Computed values

According to PBEsol, Hf3Nb5Ru4 in I4/mmm, #139 (-1% uniaxial strain along [001]) has an electronic DOS in a window of about ±0.4 eV centered on the Fermi energy of 0.824 states/eV per atom, a strain energy per atom of 0.876 meV/atom and a stress along the uniaxial loading direction (positive for tension) of -1.541 GPa.

At the HSE06+D3(BJ) level, ZrNb2ReS8 in P3m1 (-0.8% biaxial strain in the (0001) plane) shows an electronic DOS in a window of about ±0.4 eV centered on the Fermi energy of 0.309 states/eV per atom, a spin polarisation of the electronic states near the Fermi level of -32.70 % and a largest on-site spin moment of 0.534 μB.

According to r²SCAN+SOC, Cu2Hf2Ta3Zr in I4mm, #107 has an electronic DOS in a window of about ±0.4 eV centered on the Fermi energy of 0.891 states/eV per atom and an alloy formation enthalpy from the P4/mmm parent compounds HfZr2Cu and HfTa2Cu of 32.64 meV/atom.

According to PBEsol, MgPdSi2Sr in F222, #22 has an electronic DOS in a window of about ±0.4 eV centered on the Fermi energy of 0.352 states/eV per atom.

At the optB86b-vdW level, AsBiGa4In2P3Sb in C2, #5 shows an electronic DOS in a window of about ±0.4 eV centered on the Fermi energy of 0.079 states/eV per atom.

At the optB88-vdW level, AlAuGaMg4Pt3 in P1, #1 shows an electronic DOS in a window of about ±0.4 eV centered on the Fermi energy of 0.316 states/eV per atom.

At the HSE12 level, Mg2NbO3 in C2/m, #12 (remark: doubtful: a missing or small moment may come from starting with too little spin, or none) shows an electronic DOS in a window of about ±0.4 eV centered on the Fermi energy of 0.119 states/eV per atom.

At the rVV10 level, Mo3ReS4Se2Te2 in P3m1, #156 shows an electronic DOS in a window of about ±0.4 eV centered on the Fermi energy of 0.312 states/eV per atom, a Hill-averaged shear modulus G_H of 26.35 GPa, an aggregate Young's modulus Y (VRH) of 67.46 GPa, an elastic stiffness constant C11 of 145.8 GPa, an elastic stiffness constant C12 of 67.07 GPa and an elastic stiffness constant C13 of 13.86 GPa.